Calculated properties

According to G0W0@ωB97X-D3(BJ)//ωB97X-D3(BJ), gaseous FeCl2(CO) (name: carbonyldichloroiron) (remark: not checked against measurements) has a binding energy of occupied level 1 counted down from the HOMO, degenerate levels counted once of 9.9 eV, a binding energy of occupied level 2 counted down from the HOMO, degenerate levels counted once of 10.8 eV, a binding energy of occupied level 3 counted down from the HOMO, degenerate levels counted once of 11.0 eV, a binding energy of occupied level 4 counted down from the HOMO, degenerate levels counted once of 11.4 eV, a binding energy of occupied level 5 counted down from the HOMO, degenerate levels counted once of 11.4 eV and a binding energy of occupied level 6 counted down from the HOMO, degenerate levels counted once of 11.6 eV.
At the HSE06 on r2SCAN geometries level, an O atom (bonded to 1 In and 3 Zn at 1.89 to 2.23 Å) in amorphous InGaZnO_x (In/Ga/Zn molar ratio 1/1/4) (defect-free, quenched sample 6) (remark: such values missed their lab check; a learned potential made the glass) shows a ¹⁷O QCC (C_Q) of -2.25 MHz.
According to RPBE//rev-vdW-DF2, the splitting of surface-bound Hf(CH2)(CH3) into surface-bound Hf(CH3) and CH2 on the Si-terminated (210) face of HfSi (b shortest, a longest) (remark: this method puts whole depositions too far uphill) has a ΔE of reaction with adsorbates at infinite separation of 0.43 eV.
According to PBEsol on HSE06 geometries, a Mg atom occupying a Si lattice site (Mg_Si) in 3C-SiC (3C polytype, charge 0, spin 1, about C3v symmetry, nucleus: C with 4 Si at 1.88 to 1.89 Å, 2.92 Å from the atom with the most spin, mean of 6 alike) has a ¹³C Fermi contact term a of 3.81 MHz, a dipolar part of the ¹³C hyperfine interaction, (A∥ − A_iso)/2 of 2.72 MHz and a net unpaired spin inside the atomic Voronoi polyhedron of 0.050 electrons.
At the LAK on r2SCAN geometries level, a Zn atom (bonded to 4 O; 2.69 Å from the defect) at interstitial H (charge +1; as a hydroxyl; nearest metals Ga at 2.4 Å, Zn at 2.7 Å, Ga at 2.8 Å, Zn at 2.8 Å and Ga at 3.4 Å) in a-Ga-Zn-O (cation ratio Ga:Zn = 1:1) (remark: such values missed their lab check; a learned potential made the glass; the sign means little, as η is near 1) shows a ⁶⁷Zn C_Q of -26.1 MHz.
At the harmonic transition-state theory on optB88-vdW//rev-vdW-DF2 level, the reaction HfHCpCl* → HfHCl* + (Cp)* on Hf/N-terminated HfN(100) (remark: the same calculation in rev-vdW-DF2 missed its lab check on barriers; close to its periodic image, so may depend on the cell's size; a much lower path may exist; DFT didn't follow the whole path) shows a log10 of the rate constant of the forward reaction in s⁻¹ at 200 °C of -1.5, a log10 of the rate constant of the forward reaction in s⁻¹ at 300 °C of 1.1, a log10 of the rate constant of the forward reaction in s⁻¹ at 400 °C of 2.9 and a log10(k_rev/s⁻¹) at 300 °C, per site at unit coverages of 6.7.
At the GGA-PBEsol level, an isolated Bi adatom on Cl-terminated Si(100)-(2×1) (one Cl per dimer atom) (remark: the same calculation in r2SCAN+rVV10 missed its lab check on metal adatoms; the adatom is metastable, as it's lower once it enters or rearranges the surface) shows an adatom adsorption energy E_ads (gas-phase atom as zero, negative if bound) of -0.099 eV.
At the DD-PBE0 on HSE06 geometries level, the Mg-Si pair (Mg_Al–Si_Al) in AlN (charge +1, spin 1/2, about C1 symmetry, nucleus: Al with 4 N at 1.87 to 1.91 Å, 1.91 Å from the atom with the most spin) shows an aluminum-27 nuclear quadrupole coupling eQV_zz/h of 5.83 MHz and a net unpaired spin inside the atomic Voronoi polyhedron of -0.004 electrons.
According to HISS + one-dimensional multiphonon theory with HSE06 coupling, Ca on Hf's site next to interstitial F in monoclinic HfO2 in P21/c (net spin 1 μB at charge -2 and 0 μB at charge -3, in a metastable form at charge -3) (remark: one charge is never the lowest (negative U); the host also self-traps holes; from an extrapolated curve; other routes probably dominate; depends on where the coupling is taken; such values missed their lab check badly, and real capture can be far faster) has a σ_p (direct multiphonon, 300 K, q = -3) of 1.3e-16 cm².
According to ωB97X-D3(BJ), the reactant complex of the gas-phase ligand exchange ScCp2Cl + AlH3 → ScHCpCl + AlH2Cp (singlet) has a r_Al–C (bond formed during the reaction) of 3.64 Å and a Mayer bond index of the Al-C bond that the reaction creates of 0.00.
At the transition-state theory with Eckart tunneling on CCSD(T)//ωB97X-D3(BJ) level, the gas-phase protolysis SiCl(CH3)3 + PH3 → CH3SiCl(CH3)PH2 + CH4 (remark: the same calculation in ωB97M-V missed its lab check on rates) shows a log₁₀ of the second-order rate constant (cm³ molecule⁻¹ s⁻¹) in the infinite-pressure limit at 100 °C of -53.2, a log₁₀ of the second-order rate constant (cm³ molecule⁻¹ s⁻¹) in the infinite-pressure limit at 200 °C of -44.9, a log₁₀ of the second-order rate constant (cm³ molecule⁻¹ s⁻¹) in the infinite-pressure limit at 300 °C of -39.4 and a log₁₀ of the second-order rate constant (cm³ molecule⁻¹ s⁻¹) in the infinite-pressure limit at 400 °C of -35.5.
At the harmonic transition-state theory on RPBE//rev-vdW-DF2 level, the dissociation of adsorbed CH3CH2I into adsorbed CH2CH2I and H on C6H6-precovered Mo(110) (1.7 C6H6 per nm²) (1.75 nm² cell) (remark: any barrier to entering the layer is left out; the saddle is mainly another motion than the bond's breaking; may be too fast, as any rise to the separated fragments isn't counted; a reactant or product has no intact minimum; further bonds break past the saddle) shows a log10 of the reactive sticking coefficient at 300 °C, neglecting site blocking by the layer of -2.5.
At the PBEsol on HSE06 geometries level, Al on La's site next to a vacancy of O in hexagonal La2O3 in P-3m1 (charge +1, spin 1/2, on the O site with 6 La at a mean 2.73 Å, about Cs symmetry, nucleus: La with 7 O at 2.38 to 2.70 Å, 6.15 Å from the atom with the most spin) shows a net unpaired spin inside the atomic Voronoi polyhedron of 0.002 electrons.
At the rev-vdW-DF2//r2SCAN+rVV10 level, SiHMe3 adsorbed on α-cristobalite SiO2(101) with 4.9 F per nm² (coverage 0.61 per nm², intact) (remark: not checked against measurements) shows an adsorbate binding energy E_b (more negative = stronger binding) of -0.35 eV.
According to PBEsol at r2SCAN's lattice, the Be-S pair (Be_Ga–S_O) in monoclinic Ga2O3 (charge +1, at a 4-fold site of Ga and a 3-fold site of O, C1 symmetry) has an average distance between the defect Be atom and 3 neighboring O atoms of 1.624 Å and a sulfur–oxygen bond distance in the defect center of 1.714 Å.
According to r²SCAN, a perfect crystal of fcc Ag (pulled normal to (111) at 0 K with the lateral lattice held and no shear, in its smallest cell, which allows no slip) has a mean lateral stress σ_lat at the normal-stress peak, tension positive of 6.6 GPa.